formula, symmetry, case, method, remark, result
amorphous Al2O3 between Mo(110) electrodes with 6.2 more O per nm², -, O atom (bonded to 1 Nb at 2.04 Å and 3 Mo at 2.09 to 2.16 Å; bonded to the added Nb; 1.3 Å outside the electrode's outer plane) at Nb on Al's site (2.1 Å into the amorphous Al2O3 from the electrode's outer plane) in a stack, PBEsol ΔSCF on r2SCAN geometries, "atoms' shifts narrowly missed their lab check; one small model of the interface; the stack has a lower, rebuilt form", "E_B(O 1s, with defect) − E_B(O 1s, same atom without defect) 0.22 eV; O 1s ΔBE, initial-state part (with defect minus without, same atom) 0.50 eV; final-state component of the O 1s CLS vs. the same atom in the defect-free cell -0.28 eV"
bare Cu(111), -, "reaction [C4H9O3P]H* + RuO4 → [C4H9O3P]ORuO2(OH)* at a full inhibitor layer of butylphosphonic acid (bound by BuPO3H2 → PC4H10O3* + ½ H2; 5.4 per nm²), 1.48 nm² cell, gas at 10 Pa", transition-state theory on rev-vdW-DF2//r2SCAN+rVV10, "not checked against measurements; the adsorbed precursor is ionized, so this holds only at about one per cell; with estimated vibrations", "log10 of the net turnover frequency in s⁻¹ at 150 °C, neglecting competing reactions -7.4; log10 of the net turnover frequency in s⁻¹ at 250 °C, neglecting competing reactions -6.0; log10 of the net turnover frequency in s⁻¹ at 350 °C, neglecting competing reactions -5.0"
an extra Cl atom in amorphous Ti35Si22N43, -, "in one cell, at the most stable site, with nearby atoms Si 2.29, Ti 2.65, Ti 2.82, Ti 2.87, Ti 3.01, Ti 3.35 Å away", r²SCAN, "a most stable site has a host atom moved to another place, and a lower one may have been missed; a learned potential made the glass", "Cl vib. freq. (lowest of 3, fixed host) 162 cm⁻¹; ν_2 of Cl (fixed host, ν_1 ≤ ν_2 ≤ ν_3) 229 cm⁻¹; vibrational frequency ν_max of Cl (highest of 3 modes, fixed host) 261 cm⁻¹"
reaction AlH(Cp)* → Al(Cp)* + H* on Al/Co-terminated CoAl(110), -, -, r2SCAN+rVV10//rev-vdW-DF2, the same calculation in rev-vdW-DF2 missed its lab check; the slab's lower magnetic state isn't used, transition-state energy relative to the adsorbed reactant 0.02 eV
two H trapped at one O vacancy in amorphous In–Ga–O with an In:Ga cation ratio of 1:1, -, -, HSE06, a learned potential made the glass; not checked against measurements, "standard deviation of the per-H reaction energy for H uptake by the vacancy from H2 gas across sites, charge state 0 when empty, 0 when filled, E_F at the conduction band minimum 0.19 eV; standard deviation of the per-H reaction energy for H uptake by the vacancy from H2 gas across sites, charge state +2 when empty, 0 when filled, E_F at the conduction band minimum 0.40 eV"
Cl-terminated Si(001)-(2×1), -, "reaction Si2H6(g) + Cl* → SiH3* + SiH3Cl(g) (exchange with a surface group; the two bonds swap partners) at a surface Ge atom next to Si, 2.36 nm² cell", transition-state theory on r2SCAN+rVV10, not checked against measurements, "log10 of the number of barrier crossings per second per free site from the gas at 1 Torr, 400 °C -13.3; log10 of the number of barrier crossings per second per free site from the gas at 1 Torr, 600 °C -9.9; log10 of the number of barrier crossings per second per free site from the gas at 1 Torr, 800 °C -7.7; log10 of the number of barrier crossings per second per free site from the gas at 1 Torr, 1000 °C -6.2; base-10 logarithm of the rate constant (s⁻¹) at 400 °C, with the adsorbed state as the initial state -4.9"
aluminum arsenide, -, "Ta incorporated on the Al sublattice (Ta_Al), neutral, 2 unpaired electrons, 1e20 defects/cm³", HSE06 (partly with r2SCAN force constants) + T-matrix and Boltzmann transport, the same calculation in r2SCAN missed its lab check; leaves out scattering by the defect's spin or reorientation, lattice thermal conductivity κ_L at 300 K for a boundary mean free path of 20 nm 7.03 W m-1 K-1; lattice thermal conductivity κ_L at 300 K for a boundary mean free path of 100 nm 13.9 W m-1 K-1; lattice thermal conductivity κ_L at 300 K for a boundary mean free path of 1000 nm 21.7 W m-1 K-1
gas-phase dissociation MoCl4(OMe)⁻ → MoCl3(OMe) + Cl⁻, -, -, ωB97M-V//ωB97X-D3(BJ), not checked against measurements, ΔE of dissociation at 0 K 2.46 eV
AlH(CH3)2* + TaF5* -> AlH(CH3)2F* + TaF4* on Al-terminated Al3Ta (110), -, -, optB88-vdW//rev-vdW-DF2, this method puts whole depositions too far uphill, reaction energy at infinite separation of the adsorbed species -0.47 eV
an isolated pair of neutral N and Nb atoms, -, "lowest electronic state found, head-on collision, by centre-of-mass energy", scalar-relativistic LDA, not checked against measurements, closest-approach distance at 1 eV 1.239 Å; closest-approach distance at 3 eV 1.209 Å; closest-approach distance at 10 eV 1.131 Å; closest-approach distance at 30 eV 1.001 Å; closest-approach distance at 100 eV 0.815 Å; closest-approach distance at 300 eV 0.624 Å
amorphous sp² network of BN, -, "one H2 molecule, at one cell's lowest site, centred 2.85 Å from the nearest atom of the undisturbed glass, closest contact H to B 2.69 Å, at rest", r2SCAN+rVV10, "the glass is a bond-switching model; for the intact gas, which may also react with the glass", net AIM charge on the molecule -0.01 e; separation of the bonded atoms in the molecule 0.749 Å; maximum displacement magnitude among the glass matrix atoms 0.03 Å; energy cost of deforming the glass 0.00 eV
aqueous-phase ligand substitution [Ca(H2O)9]²⁺ + Cl⁻ → [CaCl(H2O)6]⁺ + 3 H2O, -, -, ωB97M-V/SMD//B3LYP-D4 with no outer waters, this method missed its lab check; the method's mean absolute error on like measurements is 8.1 log units, log10 of the association constant at 25 °C 7.7; Δ_rG° at 25 °C -43.7 kJ/mol
amorphous gallium-zinc oxide (5:1 Ga:Zn), -, "O atom (bonded to 2 Ga and 1 Zn; 2.86 Å from the defect) at interstitial H (charge -1; as a hydroxyl; nearest metals Ga at 2.3 Å, Ga at 2.4 Å, Ga at 2.4 Å, Ga at 2.9 Å and Ga at 3.0 Å)", r²SCAN, "such values missed their lab check; a learned potential made the glass; metals trap two of the electrons, and in HSE06 such forms are almost never as stable as charge +1", nuclear quadrupole coupling constant C_Q of ¹⁷O 4.84 MHz; EFG asymmetry parameter η 0.35
amorphous In-Ga-Zn oxide (In:Ga:Zn = 4:2:3), -, "O atom (neighbours Zn at 1.90 Å (which has 4 O), In at 2.13 Å (5 O), In at 2.15 Å (6 O); 2.57 Å from the defect) at interstitial H (charge -1; as H on metal; nearest metals Zn at 1.6 Å, In at 2.1 Å, In at 2.9 Å, In at 3.0 Å and In at 3.1 Å)", HSE06 ΔSCF on r2SCAN geometries, "not checked against measurements; a learned potential made the glass; usually not the lowest form at this charge; without the cell's charged background, about 0.2 eV higher per unit of positive charge", XPS chemical shift ΔE_b of the O 1s level relative to its mean in the defect-free film -0.97 eV
a-Si3N4 with 4.3 NH2/nm² and 4.3 NH/nm², -, "reaction N-H* + Hf(MeCp)2Me(OMe) → N-Hf(MeCp)2Me* + MeOH (Hf(MeCp)2Me(OMe) = methoxo(methyl)bis(methylcyclopentadienyl)hafnium) at a full inhibitor layer of acetylacetone (enol) (bound by Hacac + NH2* → C5H7O2* + NH3; 3.4 per nm²), less one molecule per cell,, 1.16 nm² cell", rev-vdW-DF2//r2SCAN+rVV10, not checked against measurements; a spectator ligand has slipped on or left its metal; its edge-sharing tetrahedra may be unusually reactive; one patch of a glass that a learned potential made; the slab has a lower form, "reaction energy with the products still adsorbed, referenced to the separated reactants 2.49 eV"
monoclinic hafnium oxide, #14, "Si incorporated on the Hf sublattice (Si_Hf), net spin 1 μB at charge -1 and 0 μB at charge -2", DD-r2SCAN, -, (1-/2-) charge transition level above the VBM 5.67 eV; (1-/2-) charge transition level below the CBM 0.91 eV
clean (110) surface of molybdenum, -, "one impact of a neutral 5 eV Cl atom, incident along the normal, aimed at a point 0.1 Å from the highest Mo atom, on a line that passes 0.10 Å from Mo at the top and 1.47 Å from Mo 2.1 Å below the top, slab at 0 K, depths below the host's highest atom, negative above it", r2SCAN molecular dynamics, "one trajectory, not a mean", increase in potential energy at t = 69.9 fs 0.98 eV; increase in potential energy at t = 89.8 fs 1.73 eV; increase in potential energy at t = 133.4 fs 3.26 eV
gaseous GaF3(NCMe), -, name: (acetonitrile)trifluorogallium, binary-encounter-Bethe (BEB) theory on Hartree-Fock orbitals with an ωB97M-V threshold, not checked against measurements; its ionization threshold is unsure, total electron ionization cross section at 200 eV 9.70 Å²; total electron ionization cross section at 500 eV 6.40 Å²; total electron ionization cross section at 1000 eV 4.11 Å²
otherwise H-covered 4H-SiC(000-1) with bilayer steps, -, "band of the Si-H stretch of SiH3 bonded to Si (the higher in wavenumber of 2 such; one mode per cell) at the reacting site after the step SiH4(g) → SiH3* + H* (at an atom of a step's edge and the lower terrace's nearest (bare Si and bare C); with very narrow terraces), 2.6 nm² cell", r2SCAN+rVV10, the product may have lower forms, average length of the bonds undergoing the stretching vibration 1.487 Å; Cartesian force constant of the bonded pair projected onto the bond axis 16.4 eV/Å²
the fourth transition state in the aqueous cleavage of the Si-O bond of Si(NHSiH3)(OSiH3)(OH)-OSiH3 (a cluster model of silicon oxynitride) by water (helped by H3PO4), -, "3 further explicit waters, etchant at 1 mol/L, associative path; at this point: Si-O breaks", ωB97M-V/SMD//B3LYP-D4, -, Wiberg bond index of the Si–O bond to the leaving group 0.20; intrinsic atomic orbital partial charge on the central silicon atom 1.88 e; partial charge on the leaving oxygen from intrinsic atomic orbital analysis -0.87 e
methylated amorphous SiO2 with 2.8 Si-CH3/nm² and 1.4 OH/nm² (model of SiOCH), -, "reaction O-H* + Mo(NtBu)2(NMe2)2 → O-Mo(NtBu)2(NMe2)* + HNMe2 (Mo(NtBu)2(NMe2)2 = bis(tert-butylimido)bis(dimethylamido)molybdenum), 1.45 nm² cell, gas at 10 Pa", transition-state theory on HSE06-D3(BJ)//r2SCAN+rVV10, r2SCAN+rVV10 missed its lab check on sticking probabilities; one patch of a glass that a learned potential made; the slab may have a lower form, "activation energy of the reaction from the adsorbed state, from the local Arrhenius slope at 250 °C 0.16 eV; base-10 logarithm of the unimolecular rate constant from the adsorbed state in s⁻¹ at 250 °C 10.9; log10 of the reverse rate constant in s⁻¹ at 250 °C 6.1; log10 of the reaction probability per surface collision at 250 °C -0.1"
CH3C(O)2CHC(CH3)O_ads on nickel (111), -, -, rev-vdW-DF2, "this method missed its lab check; some starts fell apart, so it may be short-lived", "formation energy E_f with respect to gaseous CH4, H2O and H2 5.23 eV"
hydroxylated cubic bixbyite In2O3(111) (initial bridging OH density 3.4 nm⁻²) at an adsorbed HF coverage of 4.5 nm⁻², -, 1.78 nm² cell, rev-vdW-DF2//r2SCAN+rVV10, "a rebuilt layer, which a real surface needn't reach", "vacuum level shift relative to the unmodified surface, referenced to the electrostatic potential deep in the slab 1.17 eV"
monoclinic IGZO, #10, "Fe incorporated on the Ga sublattice (Fe_Ga), Ga and Zn ordered in rows, charge 0, spin 5/2, about Cs symmetry, nucleus: Fe with 5 O at 1.89 to 2.17 Å, part of the defect and with the most spin", HSE06, -, spin density integrated over the atom's Voronoi cell 4.253 electrons; s-orbital spin population in the atom's PAW sphere 0.013 electrons; spin-up minus spin-down p occupation in the atom's PAW sphere 0.046 electrons; N_d↑ − N_d↓ in the atom's PAW sphere 4.138 electrons
an isolated pair of neutral Rb and Ta atoms, -, "lowest electronic state found, head-on collision, by centre-of-mass energy", scalar-relativistic r2SCAN, not checked against measurements, closest-approach distance at 300 eV 0.934 Å; closest-approach distance at 1000 eV 0.688 Å; closest-approach distance at 3000 eV 0.508 Å
NbAs, I41md, "free-standing 0.59 nm thick (001) film, 4 atomic layers, unlike faces with the top one Nb-terminated, with 8.3 H atoms/nm² adsorbed in an ordered layer on the top face, 300 K, current along the more conductive in-plane <100> axis", PBEsol + non-self-consistent spin-orbit coupling on rescaled r2SCAN geometries, not checked against measurements; functionals differ widely on its moments, conductance per unit width in the ballistic limit 4.88 G₀/nm; Sharvin conductance per unit area 0.647 ×10¹⁵ S/m²; ballistic G/A as a fraction of the bulk value 14.0; conductivity relative to bulk at the same constant relaxation time 9.03
wurtzite ZnO with Ca on 41.7% of the cation sites, -, "stress-free, one quasi-random Zn28Ca20O48 cell", HSE06, not checked against measurements, c-axis longitudinal speed of sound under open-circuit conditions 5.70 km/s
"(Ca, Ti)-codoped w-AlN with Ca on 16.7% and Ti on 16.7% of cation sites", -, "(0001) film at +2% biaxial strain, one quasi-random Al32Ca8Ti8N48 cell", r²SCAN, the same calculation in r2SCAN+rVV10 missed its lab check, electromechanical coupling coefficient k_t² 12.2 %
rutile TiO2 with 2 Dy for Ti and 1 O vacancy in 8 formula units, -, "lowest arrangement found, stress-free, space group Imm2, the ideal rutile cell's axes a ≤ b", PBEsol on r2SCAN+rVV10 geometries, not checked against measurements, average titanium Born charge along a 5.17 e; mean Born effective charge Z*_bb of Ti 5.17 e; mean Born effective charge Z*_cc of Ti 5.91 e; average dysprosium Born charge along a 4.10 e; mean Born effective charge Z*_bb of Dy 4.10 e; mean Born effective charge Z*_cc of Dy 4.83 e
CuAu-I ordered In0.5Ga0.5As, #115, "H–vacancy defect pair (H_i–v_Ga), In and Ga in alternate (001) planes (the real alloy is mostly random), charge -2, atom: Ga with 4 As at 2.42 to 2.52 Å, 4.1 Å from the defect", PBEsol ΔSCF on r2SCAN geometries, "such values missed their lab check, which had only other elements; one k-point can split like atoms by about 0.3 eV", ΔE_B(Ga 2p) relative to the perfect crystal -0.56 eV
amorphous InGaZnO_x (In/Ga/Zn molar ratio 1/1/4), -, "Zn atom (with a share of the trapped electrons; neighbours O at 1.97, 2.09 and 2.11 Å; nearest metal Zn at 2.42 Å; 1.53 Å from the defect) at an O vacancy holding one H (charge -1; as H on metal; the missing O was bonded to 4 Zn; nearest metals Zn at 1.5 Å, Zn at 1.7 Å, In at 2.1 Å, Zn at 2.7 Å and Zn at 3.3 Å)", LAK on r2SCAN geometries, "such values missed their lab check; a learned potential made the glass; it may ionize in a larger cell; metals trap two of the electrons, and in HSE06 such forms are almost never as stable as charge +1", C_Q (e²qQ/h) of ⁶⁷Zn 13.8 MHz; EFG asymmetry parameter η 0.65
amorphous InGaZnO_x (In/Ga/Zn molar ratio 5/1/3), -, "Zn atom (bonded to 4 O at 1.93 to 2.03 Å), defect-free, quenched sample 4", r2SCAN with semicore states, such values missed their lab check; a learned potential made the glass, C_Q (e²qQ/h) of ⁶⁷Zn 21.7 MHz